rev-vdW-DF2 on r2SCAN+rVV10 geometries predicts that the reaction Si-N + HCl → Si-Cl + H-N of one molecule with one Si-N bond in Si-rich a-SiN:H with 13 at.% H (Si$_{52}$N$_{56}$H$_{16}$ model) (at one 1.76 Å bond picked for a low product, with the attacked Si bonded to 1 H, 2 N and 1 Si, and the leaving N to 3 Si at angles of 119° and 125° to the bond) (remark: barely checked against measurements; the glass is a bond-switching model; probably about 0.2 eV too low, to judge by coupled cluster on molecules; the highest of 2 saddles; leaves out any barrier to the bond's final parting; a higher saddle may lie on the way) has a TS energy (relative to the isolated molecule and bare glass) of 0.58 eV and an E$_{a}$ (from the molecule's lowest state next to the bond) of 0.95 eV.